1. WC-type HfS: DFT (PBE) elastic constant C44 141.2 GPa, Poisson's ratio (Hill average) 0.244, longitudinal speed of sound in a polycrystal 5.248 km/s, transverse speed of sound in a polycrystal 3.054 km/s, elastic Debye temperature 391.0 K
2. zircon-type O4SiZr, -4.5% uniaxial strain along [110]: DFT (PBEsol) mean electronic relative permittivity 4.238, long-wavelength refractive index (mean over directions) 2.059; vs observed: unstrained O4SiZr (zircon, I41/amd): electronic permittivity 3.84 (at optical frequencies, approximate), refractive index 1.96 (at 589 nm, average over directions)
3. intermetallic RuIr4Co3 (P2): DFT (PBE) magnetic moment 0.59 μB per atom
4. intermetallic Hf3Zr4Sn (Pmm2), +4.5% uniaxial strain along [001]: DFT (PBE) density of states within about 0.2 eV of the Fermi level 1.008 states/eV per atom, energy relative to the unstrained cell 14.78 meV/atom, uniaxial stress, positive in tension 4.394 GPa
5. intermetallic CoAgCu (Imm2), at 3 GPa: DFT (PBEsol) mean Fermi velocity 2.255 10⁵ m/s, spin polarisation near the Fermi level -76.15 %, largest spin moment on one atom 1.553 μB
6. indium germanide (InGe) (Pm-3m): PBEsol+SOC density of states within about 0.2 eV of the Fermi level 0.485 states/eV per atom, mean Fermi velocity 12.23 10⁵ m/s
7. intermetallic Nb2AgCu3 (P3m1): SevenNet-0 (machine-learned potential) bulk modulus 113 GPa
8. GaAlSb2 (Pm), +1.6% uniaxial strain along [010]: DFT (PBEsol) volume 29.2 Å³ per atom